First-principles data

Within RPBE on r2SCAN geometries, antimony on a ruthenium site at an I1-type (0001) stacking fault in ruthenium (Ru) (P6₃/mmc) (remark: not checked against measurements; the reference site may not be converged) is found to have a ΔE_seg (site adjacent to the fault plane, nearest position, negative = segregation favored) of -0.502 eV.
Within PBEsol on r2SCAN geometries, S_N at the (0001) I2 stacking fault in indium nitride (InN) (P6₃mc) (charge +1) (remark: not checked against measurements) is found to have a dopant segregation energy at the site closest to the fault plane, taken from the side of the polar fault with the lower dopant energy, negative values meaning segregation is favored of 0.004 eV and a dopant segregation energy at the most favorable site near the fault, taken from the side of the polar fault with the lower dopant energy, negative values meaning segregation is favored of -0.019 eV.
Within r²SCAN, Sn substituting for Ir at the unstable stacking fault for 1/6[112̄] slip on (111) in iridium (Ir) (Fm3̄m) (remark: not checked against measurements) is found to have a ΔE_seg (site adjacent to the fault plane, nearest position, negative = segregation favored) of -0.317 eV and a change in fault energy per 1% of sites, estimated for a dilute random solid solution of -17.6 mJ/m².
Sn substituting for As at the (110) antiphase boundary in aluminum arsenide (AlAs) (F4̄3m) (after sliding sideways from the ideal structure, charge -1) was studied in HSE06 on r2SCAN geometries (remark: not checked against measurements; the reference site may not be converged), where its ΔE_seg (site adjacent to the fault plane, nearest position, negative = segregation favored) equals -0.818 eV.
Within HSE06 on r2SCAN geometries, Be_B at the (111) intrinsic stacking fault in boron nitride (BN) (F4̄3m) (charge -1) (remark: not checked against measurements) is found to have a dopant segregation energy at the site closest to the fault plane, taken from the side of the polar fault with the lower dopant energy, negative values meaning segregation is favored of -0.055 eV.
O in place of one Ni atom in the top plane of the Ni-terminated δ-Ni2Si(100) surface (axes b < a < c, O relaxes off the site) was studied in RPBE on rescaled rev-vdW-DF2 geometries (remark: the same calculation in rev-vdW-DF2 missed its lab check on pure metals), where its E_seg (vs. equivalent site 4.4 Å deep, negative when this site is preferred) equals -2.16 eV.
Within HSE06 on r2SCAN geometries, Te_Si at the (111) CTB in silicon carbide (SiC) (F4̄3m) (a rotation twin, charge 0) (remark: not checked against measurements; the cell has little or no gap; the reference site may not be converged; the charge may not stay on the guest; a lower structure may be missing) is found to have a ΔE_seg (site adjacent to the fault plane, nearest position, negative = segregation favored) of 0.275 eV and a segregation energy at the lowest-energy site near the fault (negative = bound) of 0.127 eV.
Se_P at the (111) intrinsic stacking fault in indium phosphide (InP) (F4̄3m) (charge +1) was studied in PBEsol on rescaled r2SCAN geometries (VASP) (remark: not checked against measurements; uncertain by about 0.005 eV from the potential step across the fault), where its dopant segregation energy at the site closest to the fault plane, taken from the side of the polar fault with the lower dopant energy, negative values meaning segregation is favored equals 0.009 eV and its dopant segregation energy at the most favorable site near the fault, taken from the side of the polar fault with the lower dopant energy, negative values meaning segregation is favored equals -0.005 eV.
Within r²SCAN, Ti_Al at the (0001) I2 stacking fault in aluminum nitride (AlN) (P6₃mc) (charge +1) (remark: not checked against measurements) is found to have a dopant segregation energy at the site closest to the fault plane, taken from the side of the polar fault with the lower dopant energy, negative values meaning segregation is favored of 0.332 eV and a dopant segregation energy at the most favorable site near the fault, taken from the side of the polar fault with the lower dopant energy, negative values meaning segregation is favored of 0.012 eV.
V on Ru's site at the antiphase boundary on (112) in RuAl (Pm-3m) (with a shift of 1/2[11-1], after sliding sideways from the ideal structure) was studied in r²SCAN (remark: not checked against measurements; the guest's magnetic state differs between sites), where its ΔE_seg (site adjacent to the fault plane, nearest position, negative = segregation favored) equals -1.250 eV.
Within rev-vdW-DF2, Ta substituting for one Co atom at a depth of 3.0 Å in Co/Si-terminated CoSi(100) (remark: this method missed its lab check on pure metals) is found to have an E_seg (vs. equivalent site 4.3 Å deep, negative when this site is preferred) of -0.56 eV.
Within PBEsol on rescaled r2SCAN geometries (VASP), Se on Sb's site at the intrinsic stacking fault on (111) in InSb (F-43m) (charge +1) (remark: not checked against measurements; uncertain by about 0.005 eV from the potential step across the fault) is found to have a dopant segregation energy at the site closest to the fault plane, taken from the side of the polar fault with the lower dopant energy, negative values meaning segregation is favored of -0.018 eV.
Within r²SCAN, hafnium on the tantalum sublattice at the (0001) stacking fault in tantalum disilicide (TaSi₂) (P6₂22) (with a shift of 1/6[2-1-10]) (remark: not checked against measurements) is found to have a ΔE_seg (site adjacent to the fault plane, nearest position, negative = segregation favored) of 0.019 eV and a change in fault energy per 1% of sites, estimated for a dilute random solid solution of 2.6 mJ/m².
I in place of one Si atom in the top plane of the Si-terminated MnP-type RhSi(011) surface (axes b < a < c, I relaxes off the site) was studied in BEEF-vdW on rescaled rev-vdW-DF2 geometries (remark: the same calculation in rev-vdW-DF2 missed its lab check on pure metals; reference state: a whole plane shifted sideways, so it may depend on the slab's size), where its E_seg (vs. equivalent site 4.2 Å deep, negative when this site is preferred) equals -3.40 eV.
Within BEEF-vdW on rescaled rev-vdW-DF2 geometries, C in place of one Al atom 2.1 Å below the Al/Ni-terminated NiAl(110) surface (C relaxes off the site) (remark: the same calculation in rev-vdW-DF2 missed its lab check on pure metals; metastable, as a structure with a displaced host atom lies lower; reference state: metastable, as a structure with a displaced host atom lies lower) is found to have an E_seg (vs. equivalent site 4.2 Å deep, negative when this site is preferred) of -0.58 eV.
Within rev-vdW-DF2, the Si-terminated IrSi(011) slab with Br substituted at one Si site 2.7 Å below the surface (axes b < a < c) (remark: this method missed its lab check on pure metals; a whole plane shifted sideways, so it may depend on the slab's size; reference state: a whole plane shifted sideways, so it may depend on the slab's size) is found to have an E_seg (vs. equivalent site 4.5 Å deep, negative when this site is preferred) of 0.61 eV.
Ca substituting for Al at the unstable stacking fault for 1/6[112̄] slip on (111) in aluminum (Al) (Fm3̄m) was studied in RPBE on r2SCAN geometries (remark: not checked against measurements), where its ΔE_seg (site adjacent to the fault plane, nearest position, negative = segregation favored) equals -0.275 eV.
Within r²SCAN, Y_Ga at the (111) CTB in gallium antimonide (GaSb) (F4̄3m) (a rotation twin, charge 0) (remark: not checked against measurements) is found to have a ΔE_seg (site adjacent to the fault plane, nearest position, negative = segregation favored) of -0.083 eV, a segregation energy at the lowest-energy site near the fault (negative = bound) of -0.104 eV and a change in fault energy per 1% of sites, estimated for a dilute random solid solution of -1.4 mJ/m².
Within RPBE on r2SCAN geometries, W_Ag at the (111) CTB in silver (Ag) (Fm3̄m) (remark: not checked against measurements) is found to have a ΔE_seg (site adjacent to the fault plane, nearest position, negative = segregation favored) of 0.031 eV and a segregation energy at the lowest-energy site near the fault (negative = bound) of 0.011 eV.
Within r²SCAN, Ti substituting for Sc at the (111) antiphase boundary in scandium trialuminide (Al₃Sc) (Pm3̄m) (with a shift of 1/2[1-10]) (remark: not checked against measurements; the reference site may not be converged) is found to have a ΔE_seg (site adjacent to the fault plane, nearest position, negative = segregation favored) of -0.256 eV and a change in fault energy per 1% of sites, estimated for a dilute random solid solution of -2.6 mJ/m².
Ga on Ge's site at the coherent twin boundary on (111) in Ge (Fd-3m) (charge 0, with its carrier, as in a heavily doped crystal) was studied in PBEsol on rescaled r2SCAN geometries (VASP) (remark: not checked against measurements), where its ΔE_seg (site adjacent to the fault plane, nearest position, negative = segregation favored) equals 0.004 eV and its segregation energy at the lowest-energy site near the fault (negative = bound) equals -0.003 eV.
Within r²SCAN, Zn_Ga at the (111) intrinsic stacking fault in gallium nitride (GaN) (F4̄3m) (charge -1) (remark: not checked against measurements) is found to have a dopant segregation energy at the site closest to the fault plane, taken from the side of the polar fault with the lower dopant energy, negative values meaning segregation is favored of 0.106 eV and a dopant segregation energy at the most favorable site near the fault, taken from the side of the polar fault with the lower dopant energy, negative values meaning segregation is favored of -0.004 eV.
Ta substituting for Cu at the unstable stacking fault for 1/2[11̄0] slip on (110) in copper (Cu) (Fm3̄m) was studied in r²SCAN (remark: not checked against measurements; the reference site may not be converged), where its ΔE_seg (site adjacent to the fault plane, nearest position, negative = segregation favored) equals 0.005 eV and its segregation energy at the lowest-energy site near the fault (negative = bound) equals -0.163 eV.
Within PBEsol on r2SCAN geometries, Te on O's site at the inversion domain boundary of the type IDB* on (10-10) in ZnO (P63mc) (charge 0) (remark: not checked against measurements) is found to have a ΔE_seg (site adjacent to the fault plane, nearest position, negative = segregation favored) of 0.054 eV and a segregation energy at the lowest-energy site near the fault (negative = bound) of -0.019 eV.